Computed values

MgZrPdZn (F-43m), neutral Zr-on-Mg antisite defect (Zr_Mg), calculated in a cell of 32 atoms
functional: r2SCAN+SOC
remark: doubtful: the average over energy may be far from the value at the Fermi level itself, and can even change the other way
density of states N(E) averaged over approximately EF ± 0.4 eV: 0.454 states/eV per atom

Ta2RhC (R-3m)
functional: GGA-PBEsol
density of states N(E) averaged over approximately EF ± 0.4 eV: 0.544 states/eV per atom

Ti4NbAl11 (P4mm), neutral Al vacancy (V_Al) (site 4 of 7), calculated in a cell of 64 atoms
functional: vdW-DF
density of states N(E) averaged over approximately EF ± 0.4 eV: 0.470 states/eV per atom

Sc4Pd2AuGa (R-3m)
functional: SCAN+rVV10
density of states N(E) averaged over approximately EF ± 0.4 eV: 0.599 states/eV per atom

HfIr2Zn (Fm-3m), neutral Zn vacancy, 32-atom cell
functional: HSE
remark: doubtful
density of states N(E) averaged over approximately EF ± 0.4 eV: 0.203 states/eV per atom

CaPd4Al6 (P-6m2), neutral Al vacancy (12-fold site), 33-atom cell
functional: HSEsol
density of states N(E) averaged over approximately EF ± 0.4 eV: 0.318 states/eV per atom

Hf2Ta4C5 (C2/m)
functional: AM05
density of states N(E) averaged over approximately EF ± 0.4 eV: 0.326 states/eV per atom

Ca2La4As3N2 (I4/mmm), neutral N vacancy, 33-atom cell
functional: GGA-PBEsol
density of states N(E) averaged over approximately EF ± 0.4 eV: 0.355 states/eV per atom

BaIr2Ga3 (Cmcm)
functional: LAK
density of states N(E) averaged over approximately EF ± 0.4 eV: 0.396 states/eV per atom

YCu2Bi2Te2O4 (I4/mmm), neutral Bi vacancy (V_Bi), calculated in a cell of 33 atoms
functional: r2SCAN+D3(BJ)
density of states N(E) averaged over approximately EF ± 0.4 eV: 0.367 states/eV per atom

La2Ni3AuAs4 (P-4m2)
functional: GGA-PBEsol
density of states N(E) averaged over approximately EF ± 0.4 eV: 0.441 states/eV per atom

TiPtSO3 (Cm)
functional: r²SCAN
density of states N(E) averaged over approximately EF ± 0.4 eV: 0.258 states/eV per atom

Pd9Sn2Bi (P4/mmm)
functional: HSE
density of states N(E) averaged over approximately EF ± 0.4 eV: 0.269 states/eV per atom

YIn7 (Fm-3m), neutral In vacancy (V_In) (next to 10 In and 2 Y), calculated in a cell of 32 atoms
functional: HSE
density of states N(E) averaged over approximately EF ± 0.4 eV: 0.443 states/eV per atom

ScPd2Ni (P4/mmm), Cu dopant on a Ni site (Cu_Ni), 12.5% Cu doping
functional: MGGAC
density of states N(E) averaged over approximately EF ± 0.4 eV: 0.557 states/eV per atom
spin polarization near EF: -45.52 %
maximum atom-resolved spin moment: 0.390 Bohr magnetons

Co7Cu (Fm-3m), neutral Co-on-Cu antisite defect (Co_Cu), calculated in a cell of 32 atoms
functional: r²SCAN
density of states N(E) averaged over approximately EF ± 0.4 eV: 0.828 states/eV per atom
spin polarization near EF: -68.94 %
net μ_spin per cell: 53.24 Bohr magnetons
maximum atom-resolved spin moment: 1.932 Bohr magnetons